Computed values

Task: estimate the RPBE//rev-vdW-DF2 result for the reaction Ru(tmm)(CO)3* → Ru(CO)3* + tmm* on Ru(0001) precovered with 7.5 NH per nm² (1.59 nm² cell, tmm: trimethylenemethane) (remark: the barrier may be too high, as the path starts above the reactants' lowest state; DFT didn't follow the whole path; the clean surface's value is doubtful; it binds differently on the clean surface).
Answer: energy of the transition state less that on the clean surface, both relative to the gas 2.26 eV

Q: What does r2SCAN+rVV10//rev-vdW-DF2 give for the reaction N2H4* + Br* → NH2NH* + HBr* on Mo(110) precovered with 3.6 Br per nm² (1.12 nm² cell) (remark: the same calculation in rev-vdW-DF2 missed its lab check on clean surfaces' barriers; the clean surface's value is doubtful)?
A: The energy of the transition state less that on the clean surface, both relative to the gas is 0.38 eV.